First-principles data

monoclinic ZrO2 (space group P21/c, No. 14), substitutional Li on the Zr site (Li(Zr)), charge -2, spin 1/2, about C1 symmetry, nucleus: Zr with 7 O at 2.05 to 2.25 Å, 2.23 Å from the atom with the most spin / PBEsol on HSE06 geometries (remark: this charge is never the stable one; the isotropic part lacks core polarization) / Zr-91 spin-dipolar hyperfine constant A_dip (A∥ = A_iso + 2A_dip) 0.35 MHz
HfZrO4 (space group Pc, No. 7), pair made of substitutional Sc on the Hf site and substitutional Si on the Hf site (Sc(Hf)–Si(Hf)), polar orthorhombic phase, Hf and Zr in alternate (001) planes, charge 0, spin 1/2, about C1 symmetry, nucleus: Zr with 7 O at 2.01 to 2.50 Å, 2.5 Å from the atom with the most spin / DD-PBE0 on HSE06 geometries (remark: a lower, rearranged state exists; the isotropic part lacks core polarization) / Zr-91 spin-dipolar hyperfine constant A_dip (A∥ = A_iso + 2A_dip) -0.37 MHz